Calculated properties

| Compound | Space group | Functional | Interband ε2 (3 eV) | Interband ε2 (5 eV) |
|---|---|---|---|---|
| Zr6CuIn2 | P-62m | r2SCAN | 13 | 7.9 |